BCu2GaTe4 (I-4) (-1% strain applied along the [100] axis) was studied in rev-vdW-DF2, where its energy difference ΔE with respect to the unstrained lattice equals 0.371 meV per atom and its axial stress under uniaxial loading (tensile positive) equals -0.484 GPa.

B2PAs (P-4m2) (-3.6% uniaxial strain along [100]) was studied in rMS-RPBEl, where its energy difference ΔE with respect to the unstrained lattice equals 19.48 meV per atom and its axial stress under uniaxial loading (tensile positive) equals -13.81 GPa.